Simulation summary

Task: estimate the r2SCAN result for a (100) slab of barium magnesium fluoride (Ba2MgF6) [I4/mmm] (thickness t = 4.0 Å).
Answer: EA 1.07 eV

Task: estimate the HSE06+D3(BJ) result for a sheet of indium telluride (In2Te3) [P1] (3-layer) (remark: doubtful).
Answer: EA 5.28 eV